{"compound": "H scission step SiHOC(CH3)(CHC(CH3)(O))* → SiOC(CH3)(CHC(CH3)(O))* + H* on the Co/Si termination of CoSi2(110)", "method": "RPBE//rev-vdW-DF2", "activation energy (Ea) relative to the adsorbed reactant state [eV]": 0.53}
{"compound": "the reaction Ru(PhEt)(chd)* → Ru(chd)* + PhEt* on Ru(10-15) precovered with 1.2 PhEt per nm²", "system": "1.69 nm² cell, PhEt: ethylbenzene, chd: 1,3-cyclohexadiene", "method": "RPBE//rev-vdW-DF2", "remark": "an adsorbate's ring lies on the surface, and has nearly left its metal; the saddle has no imaginary mode on a rigid slab", "activation energy (Ea) relative to the adsorbed reactant state [eV]": 0.13}
{"compound": "reaction Mo(CH3C(CH2)(CH3)N)((CH3)3CN)(N(CH3)2)2* → Mo((CH3)3CN)(N(CH3)2)2* + CH3C(CH2)(CH3)N* on Mo/N-terminated β-Mo2N(001)", "method": "optB88-vdW//rev-vdW-DF2", "remark": "the same calculation in rev-vdW-DF2 missed its lab check", "activation energy (Ea) relative to the adsorbed reactant state [eV]": 1.14}
{"compound": "(CH3)2NNH2* → CH3N(CH2)NH2* + H* on ethylbenzene-precovered Mo(110) (1.7 molecules/nm²)", "system": "1.75 nm² cell, PhEt: ethylbenzene", "method": "r2SCAN+rVV10//rev-vdW-DF2", "remark": "the same calculation in rev-vdW-DF2 missed its lab check on clean surfaces' barriers; the search may have missed a lower arrangement of the layer", "activation energy (Ea) relative to the adsorbed reactant state [eV]": 0.35}
{"compound": "dissociation of adsorbed BF into adsorbed B and F on Ir(100)", "method": "RPBE//rev-vdW-DF2", "activation energy (Ea) relative to the adsorbed reactant state [eV]": 1.99}
{"compound": "AlCl3* → AlCl2* + Cl* on the Al-terminated D0₂₃ ZrAl3(110) surface", "method": "RPBE//rev-vdW-DF2", "activation energy (Ea) relative to the adsorbed reactant state [eV]": 0.15, "Ea,app (from the gas-phase reactant) [eV]": -1.23}
{"compound": "reaction O2* → 2 O* on Si-terminated Mo3Si(110) precovered with 17.0 O per nm²", "system": "A = 1.35 nm²", "method": "rev-vdW-DF2", "remark": "this method missed its lab check on clean surfaces' barriers; the surface itself rearranges; the layer rearranges into a lower form than its reference; an adsorbed state may be short-lived; it may split as it lands; the layer has a lower arrangement that the search missed; counts from the reactant's rearranged layer; the search may have missed a lower arrangement of the layer; may include a further rebuilding of the surface", "activation energy (Ea) relative to the adsorbed reactant state [eV]": 0.51}
{"compound": "the reaction OH* → H* + O* on Al/Ru-terminated RuAl(110)", "method": "rev-vdW-DF2", "remark": "this method missed its lab check", "activation energy (Ea) relative to the adsorbed reactant state [eV]": 0.80}
{"compound": "reaction Al(hfac)* → Al* + hfac* on Cu(111)", "system": "hfac: hexafluoroacetylacetonate", "method": "optB88-vdW//rev-vdW-DF2", "remark": "the same calculation in rev-vdW-DF2 missed its lab check; the top lies below the separated reactants or products", "activation energy (Ea) relative to the adsorbed reactant state [eV]": 1.99}
{"compound": "Si2H6* dissociating to SiH3SiH2* + H* on Co/Si-terminated CoSi(100) at 0.6 iPr-dad/nm²", "system": "1.56 nm² cell, iPr-dad: 1,4-diisopropyl-1,4-diazabutadiene", "method": "optB88-vdW//rev-vdW-DF2", "remark": "the same calculation in rev-vdW-DF2 missed its lab check on clean surfaces' barriers; it may split as it lands", "activation energy (Ea) relative to the adsorbed reactant state [eV]": 0.38}
{"compound": "reaction CH3C(O)CHC(CH2)O* → CH3C(O)CHCCH2* + O* on Si-terminated IrSi(011) (axes b < a < c) precovered with 2.5 OH per nm²", "system": "A = 1.57 nm²", "method": "r2SCAN+rVV10//rev-vdW-DF2", "remark": "the same calculation in rev-vdW-DF2 missed its lab check on clean surfaces' barriers", "activation energy (Ea) relative to the adsorbed reactant state [eV]": 1.42, "ETS − E(separately adsorbed products) [eV]": 0.80, "change in apparent activation energy relative to the clean surface, both measured from the gas phase [eV]": -0.05}
{"compound": "dissociation of adsorbed HCl into adsorbed Cl and H on the Si-terminated NbSi2(10-12) surface precovered with 13.7 F per nm²", "system": "A = 1.53 nm²", "method": "r2SCAN+rVV10//rev-vdW-DF2", "remark": "the same calculation in rev-vdW-DF2 missed its lab check on clean surfaces' barriers; the surface itself rearranges; the layer rearranges into a higher form than its reference, and a lower one may exist; may include a further rebuilding of the surface", "activation energy (Ea) relative to the adsorbed reactant state [eV]": 0.37, "ETS − E(separately adsorbed products) [eV]": 1.61}